Task: estimate the r2SCAN+rVV10 result for Ba2MnScSe5 (Cmc2_1, no. 36).
Answer: product of resistivity and electron mean free path along the least favourable axis 584 ×10⁻¹⁶ Ω m² and spin polarization of the current 100 %

Task: estimate the r2SCAN result for Pt3AuB (R-3m).
Answer: R(450 nm) 46 %, R(550 nm) 54 %, R(633 nm) 60 % and R(650 nm) 62 %